First-principles data

According to PBEsol, Si6Sn3Ge2C (space group #143) (remark: doubtful) has a Voigt–Reuss–Hill shear modulus of 49.33 GPa, a Hill-averaged Young's modulus of 122.8 GPa, an isotropic Poisson ratio (VRH) of 0.245, a longitudinal wave speed cL in a polycrystal of 5.755 km/s, a polycrystalline transverse sound velocity of 3.344 km/s and a θD^el of 397.9 K.